First-principles data

Compound, Case, Theory, Remark, out-of-plane 2D polarisation (positive upwards) [pC/m], Voltage of the top-side vacuum with respect to the bottom-side vacuum [V]
an α-In2Se3-type monolayer of Ga2Se3, "at +2% biaxial strain, relaxed from a polar start, fourfold metal below and sixfold above", HSE06 on r²SCAN+rVV10 geometries, not checked against measurements; another form is lower than the polar one, -11.23, -1.268